Computed values

LiNbO2 (space group P63/mmc), Ti substituting for Nb, 25% Ti; r2SCAN meta-GGA; lattice parameter along the a axis: 2.892 angstrom; unit-cell parameter c: 10.34 angstrom; avg. dopant–NN distance (6 neighbors): 2.072 angstrom; relative change in volume per atom: -1.454 %
monoclinic ZnCdPbSn$_{2}$Se$_{5}$ (space group Cm); DFT (PBE); formation energy per atom: -0.45 eV per atom